DFT results

Crystal & Case & Functional & Remark & E$_{ads}$ of the molecule (negative = bound) [eV] \\
\hline
bare (110) face of copper & tricarbonyl(trimethylenemethane)ruthenium adsorbed on a full inhibitor layer of aniline (bound by aniline → C6H6N* + ½ H2; 3.7 per nm²), A = 1.08 nm² per cell & optB88-vdW//r2SCAN+rVV10 & not checked against measurements & -0.76 \\
methyl-terminated amorphous SiO$_{2}$ with residual OH (2.8 Si-CH$_{3}$ and 1.4 OH per nm²), a model of SiOCH & trihydrido(trimethylamine)aluminium adsorbed on a full inhibitor layer of (dimethylamino)trimethylsilane (bound by SiMe3(NMe2) + H* → SiC3H9* + C2H7N; 0.7 per nm²), A = 1.45 nm² per cell & ωB97M-V//r2SCAN+rVV10 & not checked against measurements; one patch of a glass that a learned potential made; the slab may have a lower form & -0.59 \\
Ru(0001), with a quarter layer of O in hcp hollows (2×2) & MoO2Cl2 adsorbed on a full inhibitor layer of aniline (bound by aniline → C6H6N* + ½ H2; 4.0 per nm²), less one molecule per cell,, 1.76 nm² cell & r2SCAN+rVV10 & not checked against measurements & -2.09 \\
bare (110) face of tungsten & dicarbonyl(methylcyclopentadienyl)(nitrosyl)molybdenum adsorbed on a full inhibitor layer of butanethiol (bound by BuSH → C4H9S* + ½ H2; 6.1 per nm²), A = 1.48 nm² per cell & optB88-vdW//r2SCAN+rVV10 & not checked against measurements & -0.58 \\
amorphous HfO2 with 6.7 OH per nm² & H2O adsorbed on a full inhibitor layer of benzotriazole (bound by benzotriazole + OH* → C6H4N3* + H2O; 4.2 per nm²), 1.19 nm² cell & rev-vdW-DF2//r2SCAN+rVV10 & r2SCAN+rVV10 missed its lab check on layers' densities and losses; one patch of a glass that a learned potential made & -0.91 \\
bare (110) face of molybdenum & (cyclopentadienyl)indium adsorbed on a full inhibitor layer of (dimethylamino)trimethylsilane (bound by SiMe3(NMe2) → SiC5H14N* + ½ H2; 2.0 per nm²), less one molecule per cell,, A = 1.54 nm² per cell & optB88-vdW//r2SCAN+rVV10 & not checked against measurements & -2.02 \\
pristine TiN(100) & tricarbonyl(trimethylenemethane)ruthenium adsorbed on a full inhibitor layer of 2,2,6,6-tetramethyl-3,5-heptanedione (enol) (bound by Hthd → C11H19O2* + ½ H2; 1.7 per nm²), A = 1.78 nm² per cell & optB88-vdW//r2SCAN+rVV10 & not checked against measurements & -0.64 \\
hydroxylated (0001) face of hexagonal wurtzite ZnO with OH in bridging positions at 5.6 groups per nm² & tetrakis(dimethylamido)hafnium adsorbed on a full inhibitor layer of aniline (bound by aniline + OH* → C6H6N* + H2O; 4.9 per nm²), A = 1.44 nm² per cell & r2SCAN+rVV10 & not checked against measurements; the polar slab has an unscreened field & -0.69 \\